Computed values

Compound & Space group & measured & Theory & Remark & Result \\
\hline
C$_{16}$H$_{28}$Cu$_{4}$I$_{4}$N$_{4}$O$_{2}$S$_{2}$ & P$\bar{1}$ & - & HSE06 & - & theoretical bandgap 4.15 eV \\
SrZrTiIr2 & I-4m2 & - & r²SCAN & - & heat of formation -0.71 eV atom⁻¹ \\
La$_{6}$Ni$_{2}$Ir & P2$_{1}$/c & - & r²SCAN & - & first-neighbor distance r(La–Ir) 2.78 Å; first-neighbor distance r(La–Ni) 2.78 Å \\
Ta6O13 & C2/m & - & r²SCAN & - & G 52.8 GPa; Young's modulus 145 GPa; Poisson's ratio ν 0.37; density 8.42 g/cm³; bulk modulus 185 GPa; universal elastic anisotropy index 5.1 \\
L21 CuAuZn$_{2}$ & - & - & r²SCAN & - & imaginary dielectric function ε$_{2}$ (interband only) at 0.5 eV 58; imaginary dielectric function ε$_{2}$ (interband only) at 0.75 eV 12; imaginary dielectric function ε$_{2}$ (interband only) at 1 eV 4.7; imaginary dielectric function ε$_{2}$ (interband only) at 1.25 eV 2.4; imaginary dielectric function ε$_{2}$ (interband only) at 1.5 eV 1.4; imaginary dielectric function ε$_{2}$ (interband only) at 2 eV 0.75 \\
delta-NH$_{4}$Br & - & NH4Br (solid, Pm-3m): formation enthalpy -270.8 kJ/mol, or -0.4678 eV/atom (298 K) & r2SCAN+rVV10 & - & heat of formation -0.60 eV atom⁻¹ \\
La$_{3}$Ni$_{7}$Ag$_{2}$ & R$\bar{3}$m & - & r²SCAN & - & average net Bader charge per La atom 1.28 e; average net Bader charge per Ni atom -0.44 e; average net Bader charge per Ag atom -0.39 e \\
Y$_{2}$NiCu$_{2}$ & C2/m & - & r²SCAN & - & elastic stiffness constant C$_{11}$ 77.9 GPa; elastic stiffness constant C$_{12}$ 62.8 GPa; elastic stiffness constant C$_{13}$ 51.7 GPa; elastic stiffness constant C$_{22}$ 113 GPa; elastic stiffness constant C$_{23}$ 75.4 GPa; elastic stiffness constant C$_{33}$ 98.9 GPa \\
Mg3InGa3 & C2/m & - & r²SCAN & - & average Bader volume of Mg 7.9 Å³; average Bader volume of In 31.6 Å³; average Bader volume of Ga 30.8 Å³ \\
NbSb$_{3}$O$_{8}$ & Pc & - & r²SCAN & - & G 64.8 GPa; Young's modulus 157 GPa; Poisson's ratio ν 0.21; density 6.08 g/cm³; bulk modulus 90.3 GPa; universal elastic anisotropy index 0.67 \\
Hg2Mn2SF6 & Fd-3m & - & HSE06 & - & largest unsigned sphere-projected magnetic moment among manganese sites 4.28 μB \\
CoVO$_{3}$ & P$\bar{1}$ & - & r2SCAN+U & - & heat of formation -2.00 eV atom⁻¹ \\
La$_{4}$Ir$_{2}$Zn & Cm & - & r²SCAN & - & G 12.6 GPa; Young's modulus 34.7 GPa; Poisson's ratio ν 0.38; density 8.28 g/cm³; bulk modulus 47.1 GPa; universal elastic anisotropy index 1.5 \\
ScTa$_{6}$C$_{3}$S$_{6}$ & C2/m & - & r²SCAN & - & real relative permittivity (n² − k²) at 633 nm 4.9; imaginary part of the dielectric function at 633 nm 7.2 \\
ZnMnSe2 & R3m & - & r²SCAN & - & in-plane (ab) electron effective mass 0.18 m0; m$_{e}$*[001] 0.28 m0 \\
Tl$_{2}$BaO$_{2}$ & R$\bar{3}$m & - & r2SCAN + SOC & - & spin-orbit-induced spin splitting in the valence band 0.00 meV; VB spin-splitting coefficient α 0.00 eV Å; spin splitting of the conduction band 0.00 meV; coefficient α of the linear-in-k spin splitting in the conduction band 0.00 eV Å \\
Mg$_{2}$PdSn$_{2}$ & I4$_{1}$/amd & - & r²SCAN & - & average net Bader charge per Mg atom 1.57 e; average net Bader charge per Pd atom -1.69 e; average net Bader charge per Sn atom -0.73 e \\
NaCrW$_{2}$O$_{8}$ & P2/c & - & r2SCAN+U & - & m*$_{DOS}$ (electrons) 3.2 m0; effective density of states for electrons at room temperature 1.4e+20 cm^-3; gap to the next-higher conduction band in the same spin channel 0.12 eV; hole effective mass 17 m0; density-of-states mass m$_{d}$* for holes 17 m0; N$_{v}$ at room temperature 1.8e+21 cm^-3 \\
Ti3AgC & Cmcm & - & r²SCAN & - & average net Bader charge per Ti atom 1.29 e; average net Bader charge per Ag atom -1.63 e; average net Bader charge per C atom -2.23 e \\
Ni2Pd3Pt3 & Immm & - & r²SCAN & - & ρλ along the worst axis 8.88 ×10⁻¹⁶ Ω m²; spin polarization P of the electric current 13 % \\
Fe$_{5}$Sn & P$\bar{3}$m1 & - & r²SCAN & - & principal EFG component V$_{zz}$ at the Sn site -1.84 ×10²¹ V/m²; Sn-site field-gradient asymmetry parameter 0.00 \\
CrSb$_{2}$F & I4/mmm & - & r²SCAN & - & real relative permittivity (n² − k²) at 633 nm -2.2; imaginary part of the dielectric function at 633 nm 26 \\
Ag2AuGe & C2/c & - & r²SCAN & - & spectral width of the indefinite-permittivity range 0.00 eV; average imaginary part of the interband relative permittivity (800–2500 nm) 42 \\
CuHg$_{2}$NiF$_{8}$ & P$\bar{1}$ & - & r2SCAN+U & - & energy above the convex hull 53 meV per atom; density 7.12 g/cm³; ΔE$_{f}$ with SOC -1.797 eV atom⁻¹ \\
C2H6F3NOSi & P21/c & - & r2SCAN+rVV10 & - & 2p orbital population per C atom (occupied states) 3.1; mean energy of the filled carbon 2p states measured from the valence band edge -3.91 eV; 2p orbital population per O atom (occupied states) 4.6; mean energy of the filled oxygen 2p states measured from the valence band edge -2.87 eV; 2p orbital population per F atom (occupied states) 5.6; mean energy of the filled fluorine 2p states measured from the valence band edge -4.23 eV \\
Nb3Co8Pt & P3m1 & - & r²SCAN & - & 4d orbital population per Nb atom (occupied states) 4.4; centroid of the occupied Nb 4d PDOS (E$_{F}$ = 0) -2.49 eV; 3d orbital population per Co atom (occupied states) 7.7; centroid of the occupied Co 3d PDOS (E$_{F}$ = 0) -2.85 eV; 5d orbital population per Pt atom (occupied states) 8.9; centroid of the occupied Pt 5d PDOS (E$_{F}$ = 0) -3.95 eV \\
Y3Cu2Zn7 & R-3m & - & r²SCAN & - & bulk modulus K 87 GPa \\
Ba$_{2}$YNpS$_{6}$ & P2$_{1}$/c & - & r2SCAN+rVV10 & - & density 4.86 g/cm³ \\
TiMnSi & Pnma & - & r²SCAN & metallic, and in good metals electrons carry most of the heat & K/G 1.30; longitudinal sound velocity 7.15 km s⁻¹; transverse acoustic velocity 4.40 km s⁻¹; Debye velocity 4.86 km s⁻¹; Debye temp. 598 K; minimum lattice thermal conductivity 1.5 W/mK \\
PrCr$_{4}$Al$_{8}$ & I4/mmm & - & r²SCAN & - & maximum atomic-sphere spin moment excluding 4f moments 2.99 μB; energy of the most stable non-altermagnetic spin configuration with respect to the most stable altermagnetic one -196 meV per magnetic atom \\
PdSn$_{5}$As$_{4}$ & I4/mmm & - & HSE06 & - & theoretical bandgap 0.00 eV \\
CaFePoO$_{6}$ & P$\bar{3}$1c & - & HSE06 & - & theoretical minimum direct energy gap 2.00 eV; theoretical band-gap energy (incl. SOC) 1.87 eV \\